SevenNet-0 (machine-learned potential) run on ZrNbAlC in P-6m2, #187 finished: atomic volume = 16 Å³/atom
HSE06 hybrid DFT run on FePtNi10 in C2/m, -2.4% uniaxial strain along [010], other dimensions held finished: N(E) within ~0.4 eV of E_F = 0.212 states/eV per atom, spin polarization around the Fermi energy = -2.40 %, largest single-site spin moment (m_max) = 3.468 μ_B, E_strained − E_unstrained = 5.115 meV per atom, axial stress under uniaxial loading (tensile positive) = -6.152 GPa
r2SCAN meta-GGA run on Mg2NbN3 in C2/m, #12 finished: volumetric mass density = 4.881 g/cm3, mean nearest-neighbour distance = 2.130 angstrom, cell parameter a = 5.356 angstrom, lattice parameter b = 9.261 angstrom, unit cell dimension c = 5.347 angstrom, lattice angle β of the conventional cell = 109.7 °
AM05 run on BaNi2P2 in I4/mmm, #139, at 1.5 GPa finished: atomic volume = 17 Å³/atom
r2SCAN meta-GGA run on Co4Zn in I4/m, #87, at 12 GPa finished: N(E) within ~0.2 eV of E_F = 0.682 states/eV per atom, spin polarization around the Fermi energy = -60.17 %, largest single-site spin moment (m_max) = 1.799 μ_B
r2SCAN meta-GGA run on gamma-CuTi-type TiAg, +2.4% shear strain between [100] and [001] finished: mean nearest-neighbour distance = 2.830 angstrom, smallest first-neighbour distance of silver = 2.884 angstrom, longest Ag bond length in the first coordination shell = 2.956 angstrom
PET-OMAD-S (machine-learned potential) run on TaNb3PN3 in Cm, #8 finished: isotropic shear modulus μ (Hill approximation) = 159.1 GPa, isotropic Young's modulus in the Voigt–Reuss–Hill (VRH) scheme = 398.1 GPa, largest normal-mode wavenumber at the simulation cell's Brillouin-zone center = 542.4 cm-1, mixing enthalpy with respect to Cm TaNb3P4 and Cm TaNb3N4 = 166.1 meV per atom, isotropic Poisson ratio (VRH) = 0.251, longitudinal wave velocity of the polycrystalline aggregate = 7.176 km/s
DFT (PBEsol) run on Zr2TiZn in P42/mmc finished: bulk resistivity at room temperature = 45 uOhm cm